Simulation summary

At the HSE06 level, Ta2NbWRu2 (Cmmm) (+3% uniaxial strain along [001]) shows a calculated band gap of 0.00 eV. According to PBEsol, strontium hafnium oxide (Imma) (same cell size and shape as SrPtO3) (remark: without LO-TO splitting) has a highest phonon wavenumber at q = 0 (without LO–TO splitting) of 895 cm⁻¹. According to PBEsol, Sn8SSe3Te4 (R-3m) has a V/N of 28.0 Å3/atom. According to HSE06, LaPtSn (P-6m2) (remark: without LO-TO splitting) has a highest phonon wavenumber at q = 0 (without LO–TO splitting) of 176 cm⁻¹. At the HSE06 level, YInAl2N4 (I-4) (under biaxial strain of +1.5% in the (001) plane) shows a calculated smallest direct gap of 3.285 eV, a strain energy of 2.183 meV per atom and an avg. in-plane stress (+ = tension) of 1.734 GPa. At the vdW-DF3-opt2 level, VNi2Si3 (P-4m2) shows a N(E) within ~0.2 eV of E_F of 0.729 states/eV per atom. At the EAM (force field) level, Pd3MgCu2 (P-3m1) (remark: doubtful: it relaxed to a cell whose proportions differ from the given one's by over 8%) shows a min. optical phonon freq. at Γ (imag. as negative) of 36.15 cm⁻¹. According to PET-OMat-S+D3(BJ) (machine-learned potential), LiTlC (F-43m) has a polycrystalline shear modulus in the Voigt-Reuss-Hill approximation of 60.77 GPa, a Young's modulus (Voigt–Reuss–Hill average) of 148.1 GPa, a second-order elastic constant C11 of 199.1 GPa, a second-order elastic constant C12 of 31.94 GPa, a second-order elastic constant C44 of 48.98 GPa and a ν_VRH of 0.218.